Computed values

## K₂AuSbCl₆ (space group P1)
r2SCAN+rVV10 results
m_h* (11° from b*): 0.93 m0
hole eff. mass (17° from c): 3.3 m0
effective mass of holes at 13° to the a-axis: 9.7 m0

## thallium calcium oxide Tl₂CaO₂ (space group R3̄m)
r2SCAN+rVV10 results
ab-plane hole mass: 1.1 m0
hole mass parallel to the c-axis: 0.60 m0